DFT results

baddeleyite (ZrO2), complex of a carbon-on-oxygen substitution and a titanium-on-zirconium substitution, charge +1, spin 1/2, on the O site with 3 Zr at a mean 2.09 Å, about C1 symmetry, nucleus: Zr with 6 O at 2.04 to 2.28 Å and 1 C at 2.69 Å, 2.69 Å from the atom with the most spin by PBEsol on HSE06 geometries (remark: this charge is never the stable one) => Voronoi atomic spin population ρ 0.019 electrons
amorphous In-Zn oxide (In:Zn = 2:1), O atom (bonded to 2 In and 2 Zn at 2.03 to 2.21 Å), defect-free, quenched sample 4 by DFT-r2SCAN (remark: such values missed their lab check; a learned potential made the glass) => NQCC C_Q for ¹⁷O 3.42 MHz, asymmetry parameter η of the electric field gradient tensor 0.88
4H-SiC(0001), with one H on each top Si atom, after replacing 12.2 H per nm² by Br, 0.98 nm² cell by RPBE//r²SCAN+rVV10 (remark: a rebuilt layer, which a real surface needn't reach; on the hexagonally stacked one of this polytype's two terraces; r2SCAN+rVV10 missed its lab check on level shifts) => surface-modification-induced change in vacuum level relative to the electrostatic potential at the slab center -0.06 eV
cubic BAs (F-43m, cubic), ruthenium interstitial, in the most stable geometry along its diffusion pathway by DFT-r2SCAN (remark: not checked against measurements) => V_rel (q = 0) 16.0 Å^3